Simulation summary

formula & space group & method & result \\
\hline
Na3Ca2PuO6 & No. 12 & HSE06 & calculated minimum vertical gap between the valence and conduction bands 3.19 eV \\
Rb2CaPu3O12 & No. 2 & r2SCAN+U & calculated minimum vertical gap between the valence and conduction bands 1.44 eV; bandgap calculated with spin–orbit coupling (SOC) 1.21 eV \\
CsTl2UCl6 & R3 & HSE06 & calculated minimum vertical gap between the valence and conduction bands 2.88 eV \\
Mg2SCl2 & P-3m1 & HSE06 & calculated minimum vertical gap between the valence and conduction bands 5.40 eV; bandgap calculated with spin–orbit coupling (SOC) 5.10 eV \\
CaSbS2I & No. 12 & r2SCAN+rVV10 & calculated minimum vertical gap between the valence and conduction bands 1.46 eV; bandgap calculated with spin–orbit coupling (SOC) 1.20 eV \\
caesium oxalate & No. 14 & HSE06 & calculated minimum vertical gap between the valence and conduction bands 5.94 eV; bandgap calculated with spin–orbit coupling (SOC) 5.91 eV \\
La2SeS2 & P-3m1 & r2SCAN+rVV10 & calculated minimum vertical gap between the valence and conduction bands 2.68 eV \\
NaLi2AlH6 & No. 146 & HSE06 & calculated minimum vertical gap between the valence and conduction bands 5.17 eV; bandgap calculated with spin–orbit coupling (SOC) 4.73 eV \\
KCaTiBr6 & C2/c & HSE06 & calculated minimum vertical gap between the valence and conduction bands 2.67 eV \\
RbPuVS4 & P21/m & r2SCAN+rVV10 & calculated minimum vertical gap between the valence and conduction bands 0.24 eV; bandgap calculated with spin–orbit coupling (SOC) 0.15 eV \\
K2CeMnO4 & No. 10 & HSE06 & calculated minimum vertical gap between the valence and conduction bands 2.93 eV \\
AgIn5S8 & P-42m & r2SCAN+rVV10 & calculated minimum vertical gap between the valence and conduction bands 1.18 eV \\